First-principles data

Task: estimate the r2SCAN+rVV10 result for C16H15ClN2O (P-1).
Answer: closest H–N contact distance 1.03 Å, closest C–H contact distance 1.08 Å, closest C–N contact distance 1.16 Å, closest C–O contact distance 1.24 Å, NN C–C separation 1.36 Å and closest C–Cl contact distance 1.74 Å